Calculated properties

## ScAl$_2$CON (space group R$\bar{3}$m, no. 166)
AFQMC on the volume (against r2SCAN) results
relative AFQMC correction to the equilibrium volume: 0.5 %

## CaMg2P2 (space group P-3m1)
r²SCAN results
magnetic moment: 0.00 μ_B/atom

## Li$_3$Ni$_4$Cu (space group Pmna, no. 53)
r²SCAN results
ρ: 6.10 g cm⁻³
energy relative to the most stable decomposition products: 41 meV atom⁻¹
cohesive energy per atom: 3.36 eV per atom
density of states at the Fermi energy: 0.58 per eV per atom

## HfMn (space group Fd-3m)
r²SCAN results
remark: the magnetic order is undecided
largest local moment: 3.18 μ_B
magnetization: 0.00 T
magnitude of the spin polarization at the Fermi level: 2 %

## stannite Cu$_2$BeSnSe$_4$
r²SCAN results
ΔH$_f$: -0.47 eV per atom

## SrRuO$_4$ (space group I4$_1$/a, no. 88), bands: r2scan
constrained RPA (on r2SCAN's bands without spin) results
cRPA Hubbard U for the frontier d bands: 3.3 eV
constrained-RPA Hund's rule coupling in the frontier d manifold: 0.22 eV
U/W (cRPA, frontier d bands): 4.07
ratio (cost of electron transfer between two ions)/(orbital broadening by hopping): 5.47

## SbAs$_3$Te$_6$ (space group P2$_1$/m, no. 11)
r2SCAN+rVV10 results
modulus of elasticity in shear: 9 GPa
Young's modulus of elasticity: 23 GPa

## Ti$_5$NbC$_5$ (space group C2/m, no. 12)
r²SCAN results
atomic volume: 11.3 Å³/atom

## ZnBe$_2$Te$_3$ (space group Imm2, no. 44)
HSE06+D3 results
magnetic moment: 0.00 μ_B/atom

## Ra$_8$Y$_4$CuMo$_3$O$_{24}$ (space group I4/mmm, no. 139)
r2SCAN+U+rVV10 results
B$_0$: 134 GPa

## MgScAlO$_4$ (space group R3m, no. 160)
HSE results
calculated energy band gap: 6.11 eV

## Cd$_3$Se$_2$S (space group Cmc2$_1$, no. 36)
r2SCAN+rVV10 results
atomic volume: 27.2 Å³/atom

## lithium zinc nitride (space group F$\bar{4}$3m, no. 216)
derived from r2SCAN and from AFQMC on cohesion (with the RPA's size correction) results
AFQMC cohesive energy density: 0.3142 eV/Å³

## SrV$_2$O$_5$ (space group Pmmn, no. 59)
r2SCAN+U+rVV10 results
B$_0$: 69 GPa

## FeIrO$_4$ (space group I4$_1$md, no. 109), (110) facet
r²SCAN results
surface energy per unit area: 1.61 J/m²

## CaMgFe$_4$ (space group F$\bar{4}$3m, no. 216)
r²SCAN results
magnetic moment: 1.66 μ_B/atom